ordered GaAl0.5In0.5O3 [R3] | GGA-PBEsol | formation energy referenced to the R-3 phases of GaAlO3 and GaInO3 24.52 meV atom⁻¹